Relaxed structures from a DFT study of these cases:
- a 2-atom Ni cluster on bare wurtzite ZnO(10-10)
- a single Ni adatom on bare wurtzite ZnO(10-10)
- a 3-atom Ni cluster on bare wurtzite ZnO(10-10)
- a 4-atom Ni cluster on bare wurtzite ZnO(10-10)
- a 5-atom Ni cluster on bare wurtzite ZnO(10-10)
- a 6-atom Ni cluster on bare wurtzite ZnO(10-10)

They can include metastable forms and reference structures, such as a clean host or a free molecule. Learned potentials proposed many of the starting structures, and made any amorphous part.

A slab (Ni3O64Zn64, net moment 2 μB), relaxed in r2SCAN+rVV10 with the first 64 atoms held:
131
Lattice="12.9027 0 0 0 10.3924 0 0 0 27.8" pbc="T T F"
O 1.607 1.972 2
O 4.833 1.972 2
O 8.059 1.972 2
O 11.284 1.972 2
O 1.607 7.168 2
O 4.833 7.168 2
O 8.059 7.168 2
O 11.284 7.168 2
Zn 1.607 0.163 2.344
Zn 4.833 0.163 2.344
Zn 8.059 0.163 2.344
Zn 11.284 0.163 2.344
Zn 1.607 5.359 2.344
Zn 4.833 5.359 2.344
Zn 8.059 5.359 2.344
Zn 11.284 5.359 2.344
Zn 3.22 2.578 2.815
Zn 6.446 2.578 2.815
Zn 9.671 2.578 2.815
Zn 12.897 2.578 2.815
Zn 3.22 7.774 2.815
Zn 6.446 7.774 2.815
Zn 9.671 7.774 2.815
Zn 12.897 7.774 2.815
O 3.22 4.541 2.964
O 6.446 4.541 2.964
O 9.671 4.541 2.964
O 12.897 4.541 2.964
O 3.22 9.737 2.964
O 6.446 9.737 2.964
O 9.671 9.737 2.964
O 12.897 9.737 2.964
O 3.22 1.941 4.765
O 6.446 1.941 4.765
O 9.671 1.941 4.765
O 12.897 1.941 4.765
O 3.22 7.137 4.765
O 6.446 7.137 4.765
O 9.671 7.137 4.765
O 12.897 7.137 4.765
Zn 3.22 5.179 4.878
Zn 6.446 5.179 4.878
Zn 9.671 5.179 4.878
Zn 12.897 5.179 4.878
Zn 3.22 10.376 4.878
Zn 6.446 10.376 4.878
Zn 9.671 10.376 4.878
Zn 12.897 10.376 4.878
Zn 1.607 2.556 5.675
Zn 4.833 2.556 5.675
Zn 8.059 2.556 5.675
Zn 11.284 2.556 5.675
Zn 1.607 7.752 5.675
Zn 4.833 7.752 5.675
Zn 8.059 7.752 5.675
Zn 11.284 7.752 5.675
O 1.607 4.53 5.758
O 4.833 4.53 5.758
O 8.059 4.53 5.758
O 11.284 4.53 5.758
O 1.607 9.726 5.758
O 4.833 9.726 5.758
O 8.059 9.726 5.758
O 11.284 9.726 5.758
O 1.638 7.116 7.544
O 8.034 7.103 7.514
O 11.303 7.121 7.531
O 1.594 1.925 7.571
O 4.826 1.919 7.559
O 8.05 1.942 7.565
O 11.287 1.945 7.559
Zn 1.603 5.143 7.646
Zn 8.069 5.143 7.65
Zn 11.275 5.153 7.644
O 4.874 7.131 7.577
Zn 4.822 10.329 7.65
Zn 8.025 10.36 7.637
Zn 11.301 10.372 7.619
Zn 4.851 5.159 7.652
Zn 1.592 10.341 7.657
Zn 9.646 7.836 8.316
Zn 3.219 2.576 8.44
Zn 0.014 7.8 8.374
Zn 9.668 2.546 8.458
Zn 12.889 2.541 8.479
Zn 6.432 2.579 8.45
Zn 3.251 7.747 8.452
Zn 6.501 7.748 8.529
O 6.436 9.716 8.546
O 9.68 9.788 8.511
O 3.223 4.534 8.556
O 6.459 4.537 8.584
O 9.684 4.503 8.582
O 12.884 4.504 8.57
O 3.199 9.711 8.557
O 12.868 9.752 8.607
O 9.61 7.158 10.101
O 0.114 7.113 10.229
O 3.213 1.916 10.35
O 6.432 1.9 10.348
O 9.705 1.906 10.384
O 12.823 1.892 10.418
O 3.259 7.116 10.376
O 6.549 7.146 10.434
Zn 9.659 10.299 10.446
Zn 3.229 5.148 10.517
Zn 0.069 5.169 10.461
Zn 6.48 5.187 10.545
Zn 9.579 5.252 10.459
Zn 3.197 10.343 10.503
Zn 6.44 10.307 10.503
Zn 12.783 10.291 10.586
Zn 11.311 7.645 10.916
Zn 1.583 2.673 10.982
Zn 4.832 2.738 10.967
Zn 8.048 2.679 10.98
Zn 11.251 2.782 11.044
Zn 4.904 7.913 10.991
Zn 1.658 7.971 10.963
O 1.615 4.49 11.322
O 4.852 4.546 11.323
O 4.804 9.732 11.31
O 1.556 9.774 11.336
O 8.061 9.76 11.293
O 8.081 4.488 11.37
O 11.309 4.614 11.419
Zn 8.204 7.86 11.374
O 11.176 9.561 11.466
Ni 10.877 6.02 12.593
Ni 10.348 8.434 12.893
Ni 8.958 6.782 13.372

A slab (Ni3O64Zn64, net moment 3.6 μB), relaxed in r2SCAN+rVV10 with the first 64 atoms held:
131
Lattice="12.9027 0 0 0 10.3924 0 0 0 27.8" pbc="T T F"
O 1.607 1.972 2
O 4.833 1.972 2
O 8.059 1.972 2
O 11.284 1.972 2
O 1.607 7.168 2
O 4.833 7.168 2
O 8.059 7.168 2
O 11.284 7.168 2
Zn 1.607 0.163 2.344
Zn 4.833 0.163 2.344
Zn 8.059 0.163 2.344
Zn 11.284 0.163 2.344
Zn 1.607 5.359 2.344
Zn 4.833 5.359 2.344
Zn 8.059 5.359 2.344
Zn 11.284 5.359 2.344
Zn 3.22 2.578 2.815
Zn 6.446 2.578 2.815
Zn 9.671 2.578 2.815
Zn 12.897 2.578 2.815
Zn 3.22 7.774 2.815
Zn 6.446 7.774 2.815
Zn 9.671 7.774 2.815
Zn 12.897 7.774 2.815
O 3.22 4.541 2.964
O 6.446 4.541 2.964
O 9.671 4.541 2.964
O 12.897 4.541 2.964
O 3.22 9.737 2.964
O 6.446 9.737 2.964
O 9.671 9.737 2.964
O 12.897 9.737 2.964
O 3.22 1.941 4.765
O 6.446 1.941 4.765
O 9.671 1.941 4.765
O 12.897 1.941 4.765
O 3.22 7.137 4.765
O 6.446 7.137 4.765
O 9.671 7.137 4.765
O 12.897 7.137 4.765
Zn 3.22 5.179 4.878
Zn 6.446 5.179 4.878
Zn 9.671 5.179 4.878
Zn 12.897 5.179 4.878
Zn 3.22 10.376 4.878
Zn 6.446 10.376 4.878
Zn 9.671 10.376 4.878
Zn 12.897 10.376 4.878
Zn 1.607 2.556 5.675
Zn 4.833 2.556 5.675
Zn 8.059 2.556 5.675
Zn 11.284 2.556 5.675
Zn 1.607 7.752 5.675
Zn 4.833 7.752 5.675
Zn 8.059 7.752 5.675
Zn 11.284 7.752 5.675
O 1.607 4.53 5.758
O 4.833 4.53 5.758
O 8.059 4.53 5.758
O 11.284 4.53 5.758
O 1.607 9.726 5.758
O 4.833 9.726 5.758
O 8.059 9.726 5.758
O 11.284 9.726 5.758
O 1.577 1.919 7.544
O 8.08 1.922 7.541
O 4.823 1.943 7.556
O 11.27 1.929 7.574
Zn 11.286 5.14 7.647
Zn 1.603 5.159 7.643
Zn 4.828 5.176 7.619
Zn 8.078 5.164 7.635
O 1.617 7.133 7.579
O 4.831 7.141 7.567
O 8.061 7.136 7.576
O 11.287 7.12 7.568
Zn 1.607 10.338 7.638
Zn 8.068 10.342 7.631
Zn 11.283 10.346 7.646
Zn 4.827 10.361 7.622
Zn 6.469 2.643 8.332
Zn 3.183 2.632 8.351
Zn 12.895 7.778 8.447
Zn 9.663 2.567 8.476
Zn 12.882 2.565 8.456
Zn 6.444 7.75 8.456
Zn 3.227 7.753 8.473
Zn 9.681 7.779 8.451
O 6.431 9.713 8.548
O 0.004 4.528 8.572
O 9.668 4.531 8.577
O 3.238 4.581 8.601
O 6.436 4.592 8.575
O -0.001 9.738 8.579
O 3.237 9.718 8.577
O 9.666 9.739 8.585
O 3.104 1.946 10.222
O 6.51 1.952 10.185
Zn 3.129 0.007 10.444
Zn 6.556 0.014 10.39
O 12.886 1.939 10.386
O 9.626 1.95 10.407
O 9.675 7.127 10.37
O 12.901 7.132 10.367
O 3.298 7.17 10.44
O 6.393 7.181 10.422
Zn 3.267 5.184 10.537
Zn 6.437 5.199 10.494
Zn 9.669 5.159 10.52
Zn 12.899 5.169 10.512
Zn 0 10.364 10.528
Zn 9.667 10.376 10.533
Zn 4.797 2.537 10.813
Zn 11.26 2.744 10.998
Zn 1.574 2.812 10.983
Zn 8.009 2.785 11.047
Zn 1.611 7.912 11.003
Zn 8.072 7.927 10.999
Zn 11.287 7.954 10.986
Zn 4.846 8.109 11.045
O 11.289 4.559 11.338
O 11.283 9.762 11.347
O 4.872 4.435 11.432
O 1.641 4.616 11.355
O 8.03 4.607 11.365
O 1.616 9.729 11.361
O 8.042 9.743 11.36
O 4.849 9.974 11.437
Ni 5.159 0.952 12.729
Ni 5.213 3.342 12.958
Ni 5.546 1.986 14.629

A slab (Ni3O64Zn64, net moment 2 μB), relaxed in PBEsol with the first 64 atoms held:
131
Lattice="12.9027 0 0 0 10.3924 0 0 0 27.8" pbc="T T F"
O 1.607 1.972 2
O 4.833 1.972 2
O 8.059 1.972 2
O 11.284 1.972 2
O 1.607 7.168 2
O 4.833 7.168 2
O 8.059 7.168 2
O 11.284 7.168 2
Zn 1.607 0.163 2.344
Zn 4.833 0.163 2.344
Zn 8.059 0.163 2.344
Zn 11.284 0.163 2.344
Zn 1.607 5.359 2.344
Zn 4.833 5.359 2.344
Zn 8.059 5.359 2.344
Zn 11.284 5.359 2.344
Zn 3.22 2.578 2.815
Zn 6.446 2.578 2.815
Zn 9.671 2.578 2.815
Zn 12.897 2.578 2.815
Zn 3.22 7.774 2.815
Zn 6.446 7.774 2.815
Zn 9.671 7.774 2.815
Zn 12.897 7.774 2.815
O 3.22 4.541 2.964
O 6.446 4.541 2.964
O 9.671 4.541 2.964
O 12.897 4.541 2.964
O 3.22 9.737 2.964
O 6.446 9.737 2.964
O 9.671 9.737 2.964
O 12.897 9.737 2.964
O 3.22 1.941 4.765
O 6.446 1.941 4.765
O 9.671 1.941 4.765
O 12.897 1.941 4.765
O 3.22 7.137 4.765
O 6.446 7.137 4.765
O 9.671 7.137 4.765
O 12.897 7.137 4.765
Zn 3.22 5.179 4.878
Zn 6.446 5.179 4.878
Zn 9.671 5.179 4.878
Zn 12.897 5.179 4.878
Zn 3.22 10.376 4.878
Zn 6.446 10.376 4.878
Zn 9.671 10.376 4.878
Zn 12.897 10.376 4.878
Zn 1.607 2.556 5.675
Zn 4.833 2.556 5.675
Zn 8.059 2.556 5.675
Zn 11.284 2.556 5.675
Zn 1.607 7.752 5.675
Zn 4.833 7.752 5.675
Zn 8.059 7.752 5.675
Zn 11.284 7.752 5.675
O 1.607 4.53 5.758
O 4.833 4.53 5.758
O 8.059 4.53 5.758
O 11.284 4.53 5.758
O 1.607 9.726 5.758
O 4.833 9.726 5.758
O 8.059 9.726 5.758
O 11.284 9.726 5.758
O 4.825 7.123 7.54
O 8.064 7.121 7.541
O 1.605 1.929 7.564
O 4.822 1.945 7.566
O 8.071 1.944 7.566
O 11.287 1.929 7.564
Zn 1.61 5.167 7.644
Zn 4.838 5.164 7.636
Zn 8.057 5.162 7.636
Zn 11.281 5.165 7.646
O 1.631 7.138 7.583
O 11.26 7.136 7.582
Zn 1.604 10.337 7.649
Zn 11.286 10.336 7.65
Zn 4.809 10.357 7.635
Zn 8.082 10.356 7.635
Zn 12.897 2.583 8.447
Zn 6.445 7.842 8.401
Zn 6.447 2.521 8.459
Zn 3.209 2.569 8.46
Zn 9.682 2.566 8.462
Zn 3.264 7.775 8.515
Zn 9.626 7.771 8.515
Zn 12.896 7.759 8.457
O 6.445 9.798 8.518
O 3.232 4.536 8.578
O 6.447 4.491 8.57
O 9.66 4.532 8.581
O 12.898 4.545 8.57
O 3.216 9.739 8.563
O 9.674 9.735 8.562
O 12.897 9.723 8.562
O 6.436 7.172 10.192
O 3.218 1.907 10.379
O 6.446 1.895 10.397
O 9.678 1.893 10.377
O 12.897 1.923 10.359
Zn 6.458 5.254 10.377
O 12.897 7.129 10.388
O 3.27 7.157 10.421
O 9.617 7.153 10.418
Zn 3.153 5.217 10.472
Zn 9.736 5.214 10.479
Zn 12.898 5.167 10.534
Zn 6.444 10.245 10.494
Zn 3.248 10.295 10.529
Zn 9.64 10.281 10.53
Zn 12.894 10.345 10.514
Zn 8.068 2.646 11.011
Zn 1.603 2.74 10.973
Zn 4.83 2.667 10.998
Zn 11.285 2.737 10.973
Zn 1.628 7.959 10.976
Zn 11.258 7.951 10.976
O 4.841 9.698 11.346
O 8.044 9.686 11.343
O 1.605 9.768 11.346
O 11.286 9.76 11.347
O 1.61 4.544 11.36
O 4.787 4.514 11.367
O 8.111 4.49 11.375
O 11.285 4.54 11.358
Zn 4.942 7.804 11.391
Zn 7.938 7.791 11.407
Ni 7.558 5.727 12.629
Ni 5.335 5.723 12.656
Ni 6.412 7.509 13.425

A slab (Ni3O64Zn64, net moment 2 μB), relaxed in rev-vdW-DF2 with the first 64 atoms held:
131
Lattice="12.9027 0 0 0 10.3924 0 0 0 27.8" pbc="T T F"
O 1.607 1.972 2
O 4.833 1.972 2
O 8.059 1.972 2
O 11.284 1.972 2
O 1.607 7.168 2
O 4.833 7.168 2
O 8.059 7.168 2
O 11.284 7.168 2
Zn 1.607 0.163 2.344
Zn 4.833 0.163 2.344
Zn 8.059 0.163 2.344
Zn 11.284 0.163 2.344
Zn 1.607 5.359 2.344
Zn 4.833 5.359 2.344
Zn 8.059 5.359 2.344
Zn 11.284 5.359 2.344
Zn 3.22 2.578 2.815
Zn 6.446 2.578 2.815
Zn 9.671 2.578 2.815
Zn 12.897 2.578 2.815
Zn 3.22 7.774 2.815
Zn 6.446 7.774 2.815
Zn 9.671 7.774 2.815
Zn 12.897 7.774 2.815
O 3.22 4.541 2.964
O 6.446 4.541 2.964
O 9.671 4.541 2.964
O 12.897 4.541 2.964
O 3.22 9.737 2.964
O 6.446 9.737 2.964
O 9.671 9.737 2.964
O 12.897 9.737 2.964
O 3.22 1.941 4.765
O 6.446 1.941 4.765
O 9.671 1.941 4.765
O 12.897 1.941 4.765
O 3.22 7.137 4.765
O 6.446 7.137 4.765
O 9.671 7.137 4.765
O 12.897 7.137 4.765
Zn 3.22 5.179 4.878
Zn 6.446 5.179 4.878
Zn 9.671 5.179 4.878
Zn 12.897 5.179 4.878
Zn 3.22 10.376 4.878
Zn 6.446 10.376 4.878
Zn 9.671 10.376 4.878
Zn 12.897 10.376 4.878
Zn 1.607 2.556 5.675
Zn 4.833 2.556 5.675
Zn 8.059 2.556 5.675
Zn 11.284 2.556 5.675
Zn 1.607 7.752 5.675
Zn 4.833 7.752 5.675
Zn 8.059 7.752 5.675
Zn 11.284 7.752 5.675
O 1.607 4.53 5.758
O 4.833 4.53 5.758
O 8.059 4.53 5.758
O 11.284 4.53 5.758
O 1.607 9.726 5.758
O 4.833 9.726 5.758
O 8.059 9.726 5.758
O 11.284 9.726 5.758
O 1.605 1.932 7.586
O 4.823 1.945 7.587
O 8.071 1.942 7.585
O 11.287 1.931 7.586
O 1.629 7.14 7.606
O 4.828 7.127 7.566
O 8.06 7.125 7.567
O 11.261 7.137 7.604
Zn 1.608 5.159 7.669
Zn 4.838 5.156 7.659
Zn 8.059 5.153 7.658
Zn 11.282 5.156 7.671
Zn 1.602 10.329 7.673
Zn 4.811 10.346 7.658
Zn 8.081 10.344 7.659
Zn 11.286 10.328 7.674
Zn 6.448 2.509 8.513
Zn 3.211 2.557 8.514
Zn 9.681 2.552 8.519
Zn 12.897 2.572 8.506
Zn 12.895 7.748 8.517
Zn 6.445 7.82 8.48
O 3.232 4.537 8.633
O 6.448 4.492 8.618
O 9.661 4.531 8.637
O 12.898 4.547 8.633
Zn 3.262 7.764 8.57
Zn 9.627 7.758 8.572
O 3.216 9.741 8.622
O 9.674 9.735 8.621
O 12.896 9.725 8.622
O 6.445 9.792 8.579
O 6.43 7.168 10.298
O 9.677 1.893 10.45
O 12.898 1.925 10.435
Zn 6.465 5.239 10.446
O 3.22 1.916 10.452
O 6.447 1.898 10.467
Zn 3.159 5.202 10.542
O 9.614 7.149 10.491
O 12.897 7.129 10.465
O 3.27 7.155 10.495
Zn 9.732 5.197 10.551
Zn 12.898 5.156 10.617
Zn 6.444 10.237 10.567
Zn 3.246 10.293 10.602
Zn 9.638 10.27 10.605
Zn 12.892 10.335 10.591
Zn 1.603 2.719 11.122
Zn 4.834 2.652 11.136
Zn 11.284 2.713 11.122
Zn 1.629 7.94 11.123
Zn 11.255 7.929 11.123
Zn 8.069 2.621 11.156
O 1.617 4.544 11.477
O 4.809 4.524 11.471
O 8.094 4.49 11.479
O 11.28 4.538 11.475
Zn 4.928 7.8 11.509
Zn 7.946 7.777 11.542
O 4.84 9.709 11.459
O 8.042 9.686 11.458
O 1.605 9.769 11.461
O 11.284 9.758 11.464
Ni 5.318 5.705 12.835
Ni 7.57 5.715 12.786
Ni 6.374 7.518 13.595

A slab (Ni3O64Zn64, net moment 2 μB), relaxed in PBEsol with the first 64 atoms held:
131
Lattice="12.9027 0 0 0 10.3924 0 0 0 27.8" pbc="T T F"
O 1.607 1.972 2
O 4.833 1.972 2
O 8.059 1.972 2
O 11.284 1.972 2
O 1.607 7.168 2
O 4.833 7.168 2
O 8.059 7.168 2
O 11.284 7.168 2
Zn 1.607 0.163 2.344
Zn 4.833 0.163 2.344
Zn 8.059 0.163 2.344
Zn 11.284 0.163 2.344
Zn 1.607 5.359 2.344
Zn 4.833 5.359 2.344
Zn 8.059 5.359 2.344
Zn 11.284 5.359 2.344
Zn 3.22 2.578 2.815
Zn 6.446 2.578 2.815
Zn 9.671 2.578 2.815
Zn 12.897 2.578 2.815
Zn 3.22 7.774 2.815
Zn 6.446 7.774 2.815
Zn 9.671 7.774 2.815
Zn 12.897 7.774 2.815
O 3.22 4.541 2.964
O 6.446 4.541 2.964
O 9.671 4.541 2.964
O 12.897 4.541 2.964
O 3.22 9.737 2.964
O 6.446 9.737 2.964
O 9.671 9.737 2.964
O 12.897 9.737 2.964
O 3.22 1.941 4.765
O 6.446 1.941 4.765
O 9.671 1.941 4.765
O 12.897 1.941 4.765
O 3.22 7.137 4.765
O 6.446 7.137 4.765
O 9.671 7.137 4.765
O 12.897 7.137 4.765
Zn 3.22 5.179 4.878
Zn 6.446 5.179 4.878
Zn 9.671 5.179 4.878
Zn 12.897 5.179 4.878
Zn 3.22 10.376 4.878
Zn 6.446 10.376 4.878
Zn 9.671 10.376 4.878
Zn 12.897 10.376 4.878
Zn 1.607 2.556 5.675
Zn 4.833 2.556 5.675
Zn 8.059 2.556 5.675
Zn 11.284 2.556 5.675
Zn 1.607 7.752 5.675
Zn 4.833 7.752 5.675
Zn 8.059 7.752 5.675
Zn 11.284 7.752 5.675
O 1.607 4.53 5.758
O 4.833 4.53 5.758
O 8.059 4.53 5.758
O 11.284 4.53 5.758
O 1.607 9.726 5.758
O 4.833 9.726 5.758
O 8.059 9.726 5.758
O 11.284 9.726 5.758
O 4.812 1.934 7.542
O 8.087 1.908 7.521
O 1.574 1.922 7.553
O 11.237 1.936 7.589
Zn 4.813 5.175 7.624
Zn 8.094 5.16 7.641
O 1.623 7.127 7.581
O 4.825 7.143 7.565
O 8.069 7.136 7.572
O 11.292 7.113 7.564
Zn 8.061 10.336 7.647
Zn 4.835 10.356 7.641
Zn 1.616 5.149 7.659
Zn 11.289 5.128 7.655
Zn 1.611 10.339 7.651
Zn 11.272 10.355 7.655
Zn 6.477 2.647 8.32
Zn 3.193 2.612 8.385
Zn 12.861 2.556 8.462
O 6.435 4.598 8.528
Zn 3.229 7.749 8.493
Zn 6.447 7.736 8.462
Zn 9.689 7.773 8.461
Zn 12.897 7.772 8.452
Zn 9.612 2.545 8.562
O 0.012 4.521 8.573
O 9.678 4.514 8.564
O 3.243 4.566 8.622
O 3.236 9.715 8.594
O 6.432 9.697 8.566
O 9.665 9.733 8.595
O 12.897 9.732 8.573
O 6.518 1.958 10.109
O 3.097 1.924 10.256
Zn 6.58 0.048 10.42
O 12.855 1.921 10.393
O 0.002 7.114 10.37
O 6.395 7.112 10.402
O 9.695 7.075 10.361
O 9.543 1.947 10.48
Zn 0.004 5.149 10.525
Zn 6.46 5.11 10.466
Zn 9.671 5.09 10.528
O 3.308 7.126 10.451
Zn 12.893 10.346 10.537
Zn 3.146 10.376 10.493
Zn 3.31 5.13 10.596
Zn 9.648 10.38 10.566
Zn 4.808 2.463 10.874
Zn 11.203 2.718 10.996
Zn 1.546 2.802 10.961
Zn 1.626 7.896 10.984
Zn 8.075 7.863 10.964
Zn 11.281 7.948 10.966
Zn 4.876 8.058 11.044
O 11.309 4.532 11.347
O 8.048 4.556 11.327
Zn 7.876 2.652 11.445
O 1.65 4.597 11.366
O 1.603 9.705 11.364
O 8.043 9.667 11.361
O 11.274 9.748 11.358
O 4.913 4.388 11.47
O 4.837 9.895 11.462
Ni 5.476 0.874 12.593
Ni 5.738 3.277 12.823
Ni 7.169 1.832 13.614

A slab (Ni3O64Zn64, net moment 2.7 μB), relaxed in rev-vdW-DF2 with the first 64 atoms held:
131
Lattice="12.9027 0 0 0 10.3924 0 0 0 27.8" pbc="T T F"
O 1.607 1.972 2
O 4.833 1.972 2
O 8.059 1.972 2
O 11.284 1.972 2
O 1.607 7.168 2
O 4.833 7.168 2
O 8.059 7.168 2
O 11.284 7.168 2
Zn 1.607 0.163 2.344
Zn 4.833 0.163 2.344
Zn 8.059 0.163 2.344
Zn 11.284 0.163 2.344
Zn 1.607 5.359 2.344
Zn 4.833 5.359 2.344
Zn 8.059 5.359 2.344
Zn 11.284 5.359 2.344
Zn 3.22 2.578 2.815
Zn 6.446 2.578 2.815
Zn 9.671 2.578 2.815
Zn 12.897 2.578 2.815
Zn 3.22 7.774 2.815
Zn 6.446 7.774 2.815
Zn 9.671 7.774 2.815
Zn 12.897 7.774 2.815
O 3.22 4.541 2.964
O 6.446 4.541 2.964
O 9.671 4.541 2.964
O 12.897 4.541 2.964
O 3.22 9.737 2.964
O 6.446 9.737 2.964
O 9.671 9.737 2.964
O 12.897 9.737 2.964
O 3.22 1.941 4.765
O 6.446 1.941 4.765
O 9.671 1.941 4.765
O 12.897 1.941 4.765
O 3.22 7.137 4.765
O 6.446 7.137 4.765
O 9.671 7.137 4.765
O 12.897 7.137 4.765
Zn 3.22 5.179 4.878
Zn 6.446 5.179 4.878
Zn 9.671 5.179 4.878
Zn 12.897 5.179 4.878
Zn 3.22 10.376 4.878
Zn 6.446 10.376 4.878
Zn 9.671 10.376 4.878
Zn 12.897 10.376 4.878
Zn 1.607 2.556 5.675
Zn 4.833 2.556 5.675
Zn 8.059 2.556 5.675
Zn 11.284 2.556 5.675
Zn 1.607 7.752 5.675
Zn 4.833 7.752 5.675
Zn 8.059 7.752 5.675
Zn 11.284 7.752 5.675
O 1.607 4.53 5.758
O 4.833 4.53 5.758
O 8.059 4.53 5.758
O 11.284 4.53 5.758
O 1.607 9.726 5.758
O 4.833 9.726 5.758
O 8.059 9.726 5.758
O 11.284 9.726 5.758
O 1.582 1.923 7.569
O 4.824 1.938 7.572
O 8.08 1.923 7.563
O 11.272 1.932 7.6
O 1.616 7.134 7.603
O 4.831 7.142 7.592
O 8.06 7.137 7.6
O 11.287 7.122 7.592
Zn 1.604 5.147 7.675
Zn 11.286 5.13 7.676
Zn 4.828 5.163 7.652
Zn 8.077 5.152 7.667
Zn 1.607 10.33 7.669
Zn 4.83 10.346 7.658
Zn 8.062 10.332 7.666
Zn 11.282 10.337 7.676
Zn 3.194 2.615 8.429
Zn 6.465 2.623 8.406
Zn 9.661 2.55 8.547
Zn 12.886 2.55 8.526
Zn 3.226 7.736 8.541
Zn 6.444 7.736 8.528
Zn 9.68 7.766 8.517
Zn 12.895 7.764 8.514
O 0.003 4.528 8.637
O 9.67 4.529 8.639
O 6.437 4.589 8.639
O -0.001 9.738 8.644
O 3.234 9.715 8.64
O 6.432 9.712 8.624
O 9.666 9.74 8.649
O 3.238 4.581 8.666
O 3.114 1.934 10.305
O 6.514 1.939 10.261
O 9.623 1.941 10.497
O 12.887 1.93 10.474
O 3.291 7.148 10.524
O 9.676 7.113 10.451
O 12.901 7.12 10.451
O 6.393 7.154 10.507
Zn 3.13 10.375 10.537
Zn 6.542 10.387 10.509
Zn -0.001 5.145 10.603
Zn 3.268 5.148 10.641
Zn 9.671 5.134 10.608
Zn 6.432 5.156 10.595
Zn 12.899 10.345 10.622
Zn 9.664 10.356 10.628
Zn 4.809 2.474 11.013
Zn 11.259 2.725 11.144
Zn 1.587 2.778 11.133
Zn 1.609 7.894 11.146
Zn 8.07 7.899 11.139
Zn 11.286 7.932 11.129
Zn 7.993 2.758 11.199
Zn 4.846 8.058 11.201
O 1.636 4.599 11.492
O 8.039 4.598 11.494
O 11.291 4.554 11.475
O 1.614 9.723 11.496
O 8.043 9.727 11.491
O 11.281 9.754 11.484
O 4.867 4.427 11.57
O 4.837 9.934 11.56
Ni 5.074 0.895 12.896
Ni 5.181 3.339 13.13
Ni 5.582 1.958 14.762

A slab (Ni4O64Zn64, net moment 4 μB), relaxed in r2SCAN+rVV10 with the first 64 atoms held:
132
Lattice="12.9027 0 0 0 10.3924 0 0 0 27.8" pbc="T T F"
O 1.607 1.972 2
O 4.833 1.972 2
O 8.059 1.972 2
O 11.284 1.972 2
O 1.607 7.168 2
O 4.833 7.168 2
O 8.059 7.168 2
O 11.284 7.168 2
Zn 1.607 0.163 2.344
Zn 4.833 0.163 2.344
Zn 8.059 0.163 2.344
Zn 11.284 0.163 2.344
Zn 1.607 5.359 2.344
Zn 4.833 5.359 2.344
Zn 8.059 5.359 2.344
Zn 11.284 5.359 2.344
Zn 3.22 2.578 2.815
Zn 6.446 2.578 2.815
Zn 9.671 2.578 2.815
Zn 12.897 2.578 2.815
Zn 3.22 7.774 2.815
Zn 6.446 7.774 2.815
Zn 9.671 7.774 2.815
Zn 12.897 7.774 2.815
O 3.22 4.541 2.964
O 6.446 4.541 2.964
O 9.671 4.541 2.964
O 12.897 4.541 2.964
O 3.22 9.737 2.964
O 6.446 9.737 2.964
O 9.671 9.737 2.964
O 12.897 9.737 2.964
O 3.22 1.941 4.765
O 6.446 1.941 4.765
O 9.671 1.941 4.765
O 12.897 1.941 4.765
O 3.22 7.137 4.765
O 6.446 7.137 4.765
O 9.671 7.137 4.765
O 12.897 7.137 4.765
Zn 3.22 5.179 4.878
Zn 6.446 5.179 4.878
Zn 9.671 5.179 4.878
Zn 12.897 5.179 4.878
Zn 3.22 10.376 4.878
Zn 6.446 10.376 4.878
Zn 9.671 10.376 4.878
Zn 12.897 10.376 4.878
Zn 1.607 2.556 5.675
Zn 4.833 2.556 5.675
Zn 8.059 2.556 5.675
Zn 11.284 2.556 5.675
Zn 1.607 7.752 5.675
Zn 4.833 7.752 5.675
Zn 8.059 7.752 5.675
Zn 11.284 7.752 5.675
O 1.607 4.53 5.758
O 4.833 4.53 5.758
O 8.059 4.53 5.758
O 11.284 4.53 5.758
O 1.607 9.726 5.758
O 4.833 9.726 5.758
O 8.059 9.726 5.758
O 11.284 9.726 5.758
O 1.611 7.134 7.543
O 4.864 7.117 7.544
O 11.265 7.107 7.522
O 1.616 1.948 7.561
O 4.821 1.933 7.574
O 8.049 1.92 7.56
O 11.281 1.943 7.572
Zn 4.825 5.145 7.649
Zn 11.281 5.147 7.634
Zn 1.604 5.165 7.633
Zn 8.062 5.161 7.646
O 8.096 7.131 7.578
Zn 8.05 10.327 7.649
Zn 1.627 10.372 7.62
Zn 11.261 10.358 7.636
Zn 4.833 10.347 7.651
Zn 12.859 7.854 8.349
Zn 6.444 2.58 8.445
Zn 3.243 7.809 8.368
Zn 0.001 2.525 8.467
Zn 3.216 2.556 8.479
Zn 9.655 2.561 8.452
Zn 6.474 7.746 8.463
Zn 9.723 7.757 8.53
O 9.668 9.723 8.544
O 0.009 9.807 8.535
O -0.001 4.492 8.56
O 3.198 4.519 8.582
O 6.444 4.539 8.57
O 9.68 4.523 8.576
O 6.432 9.711 8.562
O 3.205 9.764 8.597
O 12.831 7.183 10.146
O 3.336 7.119 10.224
O 0.063 1.914 10.414
O 6.436 1.918 10.354
O 9.653 1.872 10.353
O 3.141 1.951 10.429
Zn 12.829 5.256 10.371
O 6.469 7.122 10.39
O 9.75 7.146 10.417
Zn 3.283 5.184 10.482
Zn 6.441 5.156 10.534
Zn 9.632 5.205 10.483
Zn -0.001 10.275 10.492
Zn 6.442 10.342 10.507
Zn 9.69 10.259 10.508
Zn 3.158 10.349 10.555
Zn 1.63 7.661 10.879
Zn 11.28 2.569 10.992
Zn 4.823 2.692 10.998
Zn 8.058 2.714 10.984
Zn 8.118 7.911 11.011
Zn 4.866 7.982 10.986
Zn 1.585 2.872 11.055
O 11.26 4.42 11.32
O 4.827 4.507 11.349
O 8.065 4.524 11.332
O 8.044 9.734 11.325
O 11.304 9.702 11.309
O 4.802 9.791 11.342
O 1.583 4.72 11.438
O 1.582 9.608 11.438
Zn 11.408 7.807 11.539
Ni 11.684 5.689 12.635
Ni 1.047 6.138 12.762
Ni 1.234 8.51 12.992
Ni 12.385 7.44 13.87
